r2SCAN meta-GGA predicts that Li$_7$Ge$_2$ [Cmmm, no. 65] has a formation energy of -0.3 eV/atom.

r2SCAN+rVV10 gives LiInSiO4 [Pnma] a formation energy of -2.5 eV/atom.

r2SCAN+rVV10 predicts that In$_3$Zn$_2$Li$_2$P$_5$ [I$\bar{4}$m2, no. 119] has a formation energy of -0.5 eV/atom.

r2SCAN+rVV10 gives NbOI$_2$ [P$\bar{1}$, no. 2] a formation energy of -1.5 eV/atom.

r2SCAN+rVV10 gives Al$_2$CaTe$_4$ [I$\bar{4}$, no. 82] a formation energy of -0.9 eV/atom.

r2SCAN meta-GGA gives ReTi$_2$B$_2$ [P4/mbm, no. 127] a formation energy of -0.9 eV/atom.

r2SCAN+D4 gives W$_2$O$_3$Cl$_6$ [Cmm2, no. 35] a formation energy of -1.6 eV/atom.

r2SCAN+rVV10 gives In$_2$CsC$_4$ [Pmma, no. 51] a formation energy of -0.1 eV/atom.

r2SCAN meta-GGA gives Th3IrAl5 [P-62m] a formation energy of -0.6 eV/atom.

r2SCAN meta-GGA gives Ca$_2$NCl [R$\bar{3}$m, no. 166] a formation energy of -1.8 eV/atom.

DFT (PBEsol) gives OsReTa$_2$ [Fm$\bar{3}$m, no. 225] a formation energy of -0.3 eV/atom.

r2SCAN+rVV10 predicts that CoMg$_2$BaH$_7$ [P3m1, no. 156] has a formation energy of -0.3 eV/atom.

r2SCAN meta-GGA predicts that ZnMgSiP$_3$ [Cc, no. 9] has a formation energy of -0.3 eV/atom.

r2SCAN meta-GGA predicts that ScHfN2 [R-3m] has a formation energy of -2.1 eV/atom.

r2SCAN+rVV10 predicts that KLaGeS4 [P21] has a formation energy of -1.5 eV/atom.

r2SCAN+rVV10 predicts that LiBeBr3 [C2/c] has a formation energy of -1.4 eV/atom.

r2SCAN meta-GGA predicts that VZr$_2$Sb [I$\bar{4}$2m, no. 121] (no spin) has a formation energy of -0.3 eV/atom.

DFT-LDA predicts that TiCdRb$_2$O$_4$ [I$\bar{4}$, no. 82] has a formation energy of -2.3 eV/atom.

BEEF-vdW gives SnYbSb [Cmcm, no. 63] a formation energy of -0.5 eV/atom.

r2SCAN meta-GGA predicts that SnPb$_2$Rh$_3$ [P6/mmm, no. 191] has a formation energy of -0.2 eV/atom.

r2SCAN meta-GGA gives 1T-VS$_2$ a formation energy of -1.0 eV/atom.

r2SCAN meta-GGA gives LaBN [C2/m] a formation energy of -1.2 eV/atom.

r2SCAN meta-GGA predicts that LiRbGeO$_3$ [P2$_1$, no. 4] has a formation energy of -2.0 eV/atom.

r2SCAN meta-GGA predicts that PbBrCl [Pnma] has a formation energy of -1.2 eV/atom.

r2SCAN+rVV10 gives Hg$_5$SbTe$_4$ [R3m, no. 160] (no spin) a formation energy of -0.1 eV/atom.

r2SCAN+rVV10 gives Cs$_4$N$_6$O$_3$C$_3$ [Pm, no. 6] a formation energy of -0.9 eV/atom.

r2SCAN+U gives scheelite-type Mo$_2$YLiO$_8$ [I$\bar{4}$, no. 82] a formation energy of -2.5 eV/atom.

r2SCAN+rVV10 gives KOH [Cmc2$_1$, no. 36] a formation energy of -1.5 eV/atom. As measured, KOH (orthorhombic) has a formation enthalpy of -425 kJ/mol.

r2SCAN meta-GGA predicts that ThIrGe [Pnma] has a formation energy of -1.0 eV/atom.

r2SCAN meta-GGA predicts that Ag2SrSiSe4 [I222] has a formation energy of -0.9 eV/atom.

r2SCAN+rVV10 gives SrAs$_2$ [P2$_1$/m, no. 11] a formation energy of -0.9 eV/atom.

r2SCAN meta-GGA predicts that AlSiCN [P3m1, no. 156] has a formation energy of -0.9 eV/atom.